crystal & method & remark & reaction energy of formation from gaseous CH$_4$, NH$_3$, SiH$_4$ and H$_2$ [eV] \\
\hline
SiC(CH3)(NCH3)2 adsorbed on Ru(10-11) & rev-vdW-DF2 & this method missed its lab check & 1.37 \\